First-principles data

| Formula | System | Theory | Remark | Result |
|---|---|---|---|---|
| β-ZrF4(100) with one added ZrF4 unit | ligand transfer F* + NbCl5 → Cl* + NbFCl4, which hands Cl to the added Zr atom (originally bonded to 6 F), 1.54 nm² cell | ωB97M-V//r2SCAN+rVV10 | r2SCAN+rVV10 missed its lab check on barriers; a higher saddle may lie on the way; a lower path may exist | activation barrier relative to the adsorbed state 0.48 eV; energy of the TS referenced to the separated reactants -0.73 eV; activation energy of the reverse reaction, measured from the adsorbed products 0.46 eV; overall activation energy with desorption included, taken as the largest climb from any state to a later one 1.22 eV |
| W(110) with 0.9 F per nm² on its terrace | etch step *WO + *F → WOF(g) (the W is an adatom, and takes F from the terrace), 1.13 nm² cell | rev-vdW-DF2//r2SCAN+rVV10 | not checked against measurements; a higher saddle may lie on the way; the saddle may be that of another motion | E_act 0.22 eV; activation energy of the reverse reaction, measured from the adsorbed products 1.15 eV |
| Si(100)-(2×1):Cl with one Cl on each dimer atom | etch step (*Ge)2(*SiCl)SiCl + Cl(g) → (*Ge)(*SiCl)SiCl2 + *Ge• (Cl• breaking the Si-Ge back bond, from the Si side; Ge in place of two of the site's Si neighbours), 1.18 nm² cell | RPBE//r2SCAN+rVV10 | r2SCAN+rVV10 missed its lab check on barriers; semilocal DFT tends to lower or remove radicals' barriers; the saddle covers only part of the step; the saddle may be that of another motion | activation barrier relative to the adsorbed state 0.22 eV; max_(i<j) (Ej − Ei) along the reaction path 0.22 eV |
| α-cristobalite SiO2(101) with 4.9 single silanols per nm² | reaction O-Fe(iPr-amd)* + H2O → O-Fe(OH)* + HiPr-amd (co-reactant's ligand exchange; following O-H* + Fe(iPr-amd)2 → O-Fe(iPr-amd)* + HiPr-amd; the grafted Fe is bonded to one O and one OH of the surface; iPr-amd = N,N'-diisopropylacetamidinato), 1.63 nm² cell | ωB97M-V//r2SCAN+rVV10 | r2SCAN+rVV10 missed its lab check on barriers; a higher saddle may lie on the way; a lower path may exist | activation barrier relative to the adsorbed state 0.60 eV; apparent barrier referenced to separated reactants -0.09 eV; reverse reaction barrier relative to the adsorbed product state 0.87 eV; overall reaction barrier, maximum energy rise from any state to a subsequent state, including product desorption 1.77 eV |
| Si0.5Ge0.5(100)-(2×1), with one F on each dimer atom | etch step F(g) → F (on its neighbour Si), with the surface's Si-Si parted (the first reaction of F• near the Ge-Si back bond of (*Ge)(*Si)(*SiF)GeF), near the site: one Si atom starts bonded to Si at 2.34, Si at 2.37, Si at 2.37, Ge at 2.40 Å, 1.22 nm² cell | RPBE//r2SCAN+rVV10 | r2SCAN+rVV10 missed its lab check on barriers; a barrierless path may exist; a lower path may exist; another bond may react more easily; one random arrangement of the alloy; semilocal DFT tends to lower or remove radicals' barriers; the etchant has already bound at the start; the saddle may be that of another motion | energy barrier from the start of the reaction path 0.44 eV; energy of the TS referenced to the separated reactants -2.64 eV |
| Ge(110), with one H on each top Ge atom | etch step (*Ge)(*GeH)GeCl2 → the surface without it + GeCl2(g) (GeCl2 leaving; once the site has reacted with 1 HCl), 1.36 nm² cell | r2SCAN+rVV10 | this method missed its lab check on barriers | forward barrier height ΔE‡ 1.15 eV; activation energy of the reverse reaction starting from the adsorbed products 0.75 eV |
| β-Si₃N₄(0001) with a NH₂ coverage of 6.0 nm⁻² and a NH coverage of 6.0 nm⁻² | etch step (*N)2Si(OH)2 + H2O(g) + NH3(g) → (*N)Si(OH)3 + *NH + NH3(g) (H2O breaking the Si-N back bond, with NH3 as the proton's relay; once the site has reacted with 1 H2O; the site also has a dative bond to *NH2), 1.50 nm² cell | ωB97M-V//r2SCAN+rVV10 | r2SCAN+rVV10 missed its lab check on barriers; a barrierless path may exist; a higher saddle may lie on the way; a lower path may exist; other bonds change too; the saddle covers only a later part of the step | activation barrier relative to the adsorbed state 2.70 eV; energy of the TS referenced to the separated reactants 1.76 eV |
| InGaZnO₄ (amorphous) | reaction In-O + NH3 → In-NH2 + H-O of one molecule with one In-O bond, at the bond with the lowest transition state found | r2SCAN on r2SCAN+rVV10 geometries | barely checked against measurements; a learned potential made the glass; probably about 0.2 eV too low, to judge by coupled cluster on molecules; the search is unsure in glasses with a metal; includes the molecule's move from another atom, where it may react more easily | transition-state energy above the molecule's lowest state beside the bond 0.41 eV |
| a-C:H network whose H atomic fraction is 36% (represented by C₉₆H₅₄) | reaction C-C + HBr → C-Br + H-C of one molecule with one C-C bond, at the bond with the lowest transition state found | rev-vdW-DF2 on r2SCAN+rVV10 geometries | barely checked against measurements; the glass is a bond-switching model; probably about 0.2 eV too low, to judge by coupled cluster on molecules; the molecule may have easier ways to react | transition-state energy above the molecule's lowest state beside the bond 0.74 eV |
| clean m-HfO₂(-111) | etch step *HfBr + HBr(g) → *HfBr-Br + H (on 1 O), where Br is shared with Hf (HBr splitting its H-Br bond; once the site has reacted with 1 HBr), 1.31 nm² cell | HSE06-D3(BJ)//r2SCAN+rVV10 | not checked against measurements; the saddle may be that of another motion | barrier height above an intermediate 0.37 eV; energy of the TS referenced to the separated reactants -0.46 eV |
| pristine Ir(111) surface | reaction SiMe3(NMe2) → SiMe3* + NMe2* (dissociative adsorption), 1.02 nm² cell | r2SCAN+rVV10 | this method missed its lab check on barriers; a structure isn't fully relaxed | activation barrier relative to the adsorbed state 1.08 eV; apparent barrier referenced to separated reactants -0.34 eV; reverse barrier from an intermediate 1.30 eV; ΔE‡_overall, largest rise from any state to a subsequent one 1.08 eV |
| hydroxylated anatase TiO₂(001) surface with a terminal OH density of 4.7 nm⁻² | reaction OH* + MeOH → OMe* + H2O (surface group's replacement), 1.28 nm² cell | r2SCAN+rVV10 | not checked against measurements | activation barrier relative to the adsorbed state 0.42 eV; apparent barrier referenced to separated reactants -0.41 eV; reverse reaction barrier relative to the adsorbed product state 0.21 eV; overall reaction barrier, maximum energy rise from any state to a subsequent state, including product desorption 0.61 eV |
| a-HfF₄ | ligand transfer F* + HI → I* + HF, which hands I to a top Hf atom (originally bonded to 6 F), 1.39 nm² cell | ωB97M-V//r2SCAN+rVV10 | r2SCAN+rVV10 missed its lab check on barriers; one site of one small amorphous model | activation barrier relative to the adsorbed state 0.69 eV; energy of the TS referenced to the separated reactants 0.23 eV; activation energy of the reverse reaction, measured from the adsorbed products 0.39 eV; overall activation energy with desorption included, taken as the largest climb from any state to a later one 0.76 eV |
| otherwise H-covered (11-20) surface of 4H-SiC | reaction H(g) + F* → HF(g) (abstraction by a radical) at a surface Si atom, a neighbouring C bears H, 1.07 nm² cell | RPBE//r2SCAN+rVV10 | r2SCAN+rVV10 missed its lab check on barriers; a barrierless path may exist; a lower path may exist | activation barrier relative to the adsorbed state 1.26 eV; apparent barrier referenced to separated reactants 1.33 eV; reverse reaction barrier relative to the adsorbed product state 1.14 eV; overall reaction barrier, maximum energy rise from any state to a subsequent state, including product desorption 1.33 eV |
| (110) ZnF₂ surface | ligand transfer F* + AlCl(CH3)2 → CH3* + AlFCl(CH3), which hands CH3 to a top Zn atom (originally bonded to 5 F; already with 1 CH3 in place of as many F), 1.65 nm² cell | HSE06-D3(BJ)//r2SCAN+rVV10 | r2SCAN+rVV10 missed its lab check on barriers; a higher saddle may lie on the way; a lower path may exist; the barrier may be largely the molecule's release from another site | activation barrier relative to the adsorbed state 1.55 eV; energy of the TS referenced to the separated reactants -0.60 eV; activation energy of the reverse reaction, measured from the adsorbed products 0.58 eV |
| La₂Si₂O₇ (amorphous) | reaction La-O + H2 → La-H + H-O of one molecule with one La-O bond, at one 2.53 Å bond picked as typical, with the attacked La bonded to 8 O, and the leaving O to 4 La at angles of 93°, 103° and 111° to the bond | rev-vdW-DF2 on r2SCAN+rVV10 geometries | barely checked against measurements; a learned potential made the glass; other bonds change too; probably about 0.2 eV too low, to judge by coupled cluster on molecules; the search is unsure in glasses with a metal | transition-state energy above the molecule's lowest state beside the bond 1.59 eV |
| a-HfOF₂ | ligand transfer F* + Al(CH3)3 → CH3* + AlF(CH3)2, which hands CH3 to a top Hf atom (originally bonded to 6 F), 1.39 nm² cell | ωB97M-V//r2SCAN+rVV10 | r2SCAN+rVV10 missed its lab check on barriers; a higher saddle may lie on the way; one site of one small amorphous model; the barrier may be largely the molecule's release from another site | activation barrier relative to the adsorbed state 0.50 eV; energy of the TS referenced to the separated reactants -0.98 eV; activation energy of the reverse reaction, measured from the adsorbed products 0.83 eV |
| fluorinated ZnO(10-10) in the wurtzite structure, 11.9×10¹⁴ F/cm² | ligand transfer F* + Zn(acac)2 → acac* + ZnF(acac), which hands acac to a top Zn atom (originally bonded to 4 F and 1 O), 1.34 nm² cell | HSE06-D3(BJ)//r2SCAN+rVV10 | r2SCAN+rVV10 missed its lab check on barriers; a higher saddle may lie on the way; a lower path may exist; crowded by its periodic images; the saddle may be that of another motion; the surface is metastable, as it has a lower form | activation barrier relative to the adsorbed state 0.79 eV; energy of the TS referenced to the separated reactants -0.71 eV; activation energy of the reverse reaction, measured from the adsorbed products 0.93 eV |
| hydroxylated monoclinic ZrO₂(001), with 7.5 bridging OH per nm² | reaction O-AlMeCl* + H2O → O-AlCl(OH)* + CH4 (co-reactant's ligand exchange; following O-H* + AlMe2Cl → O-AlMeCl* + CH4; the grafted Al is bonded to two O and one OH of the surface), 1.07 nm² cell | RPBE//r2SCAN+rVV10 | r2SCAN+rVV10 missed its lab check on barriers; a higher saddle may lie on the way; the barrier may be largely the molecule's release from another site | energy barrier relative to the adsorbed reactants 0.85 eV; E(TS) − E(separated reactants) 0.53 eV; reverse barrier height measured from the adsorbed product state 1.87 eV |
| 2×2 Ga adatom structure of clean GaN(0001) | reaction B(C2H5)3(g) → B(C2H5)2* + C2H5* (dissociative adsorption; B(C2H5)2 goes to the Ga adatom and C2H5 to the Ga rest atom) at an adatom and the nearest rest atom (bare Ga and bare Ga), 1.05 nm² cell | ωB97M-V//r2SCAN+rVV10 | r2SCAN+rVV10 missed its lab check on barriers | activation barrier relative to the adsorbed state 0.78 eV; apparent barrier referenced to separated reactants -0.25 eV; reverse activation barrier Ea(rev) 0.51 eV; ΔE‡_overall, largest rise from any state to a subsequent one 0.78 eV |
| OH-containing amorphous SiO₂ (OH/Si molar ratio 1/6, cell composition Si₃₆O₇₅H₆) | reaction Si-OH + CH3OH → Si-OCH3 + H2O of one molecule with one Si-OH bond, mean over 3 typical bonds | PBE0-D3(BJ) on r2SCAN+rVV10 geometries | barely checked against measurements; the glass is a bond-switching model; probably about 0.2 eV too low, to judge by coupled cluster on molecules; at some sites a higher saddle may lie on the way; at some sites it includes the molecule's move from another atom, where it may react more easily | transition-state energy above the molecule's lowest state beside the bond 1.50 eV |
| TiN(111), with a full layer of NH in the places of the next N | reaction N-H* + MoO2Cl2 → N-MoO2Cl* + HCl (first ligand exchange), 0.93 nm² cell | RPBE//r2SCAN+rVV10 | r2SCAN+rVV10 missed its lab check on barriers; a lower path may exist; other bonds change too; the path was followed in a higher electronic state | ΔE‡ (largest minimum-to-saddle-point energy rise) 1.56 eV; barrier of the reverse reaction, largest rise from a local minimum to a saddle point 1.16 eV |
| ScF3(100) at its fivefold site | ligand transfer F* + BBr3 → Br* + BFBr2, which hands Br to a top Sc atom (originally bonded to 5 F), 1.62 nm² cell | r2SCAN+rVV10 | this method missed its lab check on barriers; a higher saddle may lie on the way; a lower path may exist; the saddle covers only a later part of the step | activation barrier relative to the adsorbed state 0.26 eV; energy of the TS referenced to the separated reactants -1.23 eV |
| fluorinated β-Ga₂O₃(010) with 2.9 terminal and 8.7 bridging F per nm² | etch step *GaF3 + *O + HF(g) + H2O(g) → *GaF3-F + *O-H + H2O(g) (HF splitting its H-F bond over GaF3 and O, with H2O as the proton's relay), 1.37 nm² cell | rev-vdW-DF2//r2SCAN+rVV10 | not checked against measurements; a barrierless path may exist; a higher saddle may lie on the way; the saddle covers only a later part of the step; the surface is metastable, as it has a lower form | activation barrier relative to the adsorbed reactants 0.81 eV; ΔE‡ measured from the separated reactants -1.56 eV; effective barrier (largest energy rise from an earlier to a later state along the pathway, including desorption) 1.65 eV |